{"compound": "ZnSnPAs", "space_group": "I212121", "method": "PET-OMAD-S (machine-learned potential)", "shear modulus (Hill average) [GPa]": 31.74, "Young's modulus (Hill average) [GPa]": 81.66, "Poisson's ratio (Hill average)": 0.286}
{"compound": "H2NiC2N4", "space_group": "Pnnm", "system": "substitutional Ga on the Ni site, 1 in 4", "method": "DFT-PBEsol", "net spin moment of the cell [μB]": 5, "largest spin moment on one atom [μB]": 1.333}
{"compound": "Ni2AuSn4 (11-20)", "space_group": "R-3m", "system": "6.3 Å film", "method": "r²SCAN+rVV10", "surface energy [J/m2]": 1.11}
{"compound": "Ga2Se2Te", "space_group": "I41md", "system": "Hg substituting for Ga, 1 in 16", "method": "DFT-r2SCAN", "substitution energy [eV]": 1.80}
{"compound": "Np2Pt2In", "space_group": "P4/mbm", "method": "DFT-r2SCAN", "remark": "not the ground state", "net magnetic moment [μB/atom]": 1.51}
{"compound": "ZrFe4SiGe", "space_group": "Cmmm", "method": "rMS-RPBEl", "net magnetic moment [μB/atom]": 0.59}
{"compound": "Co3Si", "space_group": "P63/mmc", "system": "substitutional Mg on the Co site, 1 in 18", "method": "r²SCAN+rVV10", "density of states within about 0.4 eV of the Fermi level [states/eV per atom]": 1.058}
{"compound": "Sc6GaN7", "space_group": "C2/m", "system": "substitutional C on the N site (site 4 of 4), 1 in 21", "method": "DFT-HSE06", "remark": "doubtful: it includes the strain energy of another functional's geometry", "substitution energy [eV]": 4.57}
{"compound": "Ba2VO4", "space_group": "P21/c", "system": "substitutional P on the O site (site 3 of 4), 1 in 16", "method": "DFT-r2SCAN", "lattice constant a [Å]": 5.976, "lattice constant b [Å]": 7.970, "lattice constant c [Å]": 12.00, "mean distance from the doped site to its nearest neighbour [Å]": 2.135, "change in volume per atom [%]": 3.912}
{"compound": "cubic potassium copper trifluoride", "system": "neutral H interstitial, 40-atom cell, from the pure elements", "method": "DFT-r2SCAN", "formation energy [eV]": 2.70}
{"compound": "U3Ga5", "space_group": "Cmmm", "method": "WC", "density of states within about 0.4 eV of the Fermi level [states/eV per atom]": 1.555}
{"compound": "Ba4As", "space_group": "I4/m", "system": "neutral Ba interstitial, 25-atom cell", "method": "DFT-PBEsol", "density of states within about 0.4 eV of the Fermi level [states/eV per atom]": 1.111}
{"compound": "Mg2PdH4", "space_group": "I4/mmm", "method": "DFT-HSE06", "calculated band gap [eV]": 0.00}
{"compound": "Ruddlesden-Popper strontium orthotitanate", "space_group": "I4/mmm", "system": "substitutional Mn on the Ti site, 1 in 5", "method": "DD-RSH-CAM", "remark": "doubtful: differences from other cells or methods may come from unequal k-meshes, smearings or other settings", "largest spin moment on one atom [μB]": 2.994}
{"compound": "CaPdZn2Ge (100)", "space_group": "Imm2", "system": "8.3 Å film", "method": "TASK", "remark": "doubtful", "density of states within about 0.2 eV of the Fermi level [states/eV per atom]": 0.311}
{"compound": "Pt2Pd8Sn", "space_group": "P-1", "system": "neutral Sn-on-Pt antisite, 33-atom cell, from the pure elements", "method": "DFT-PBEsol", "formation energy [eV]": -1.93}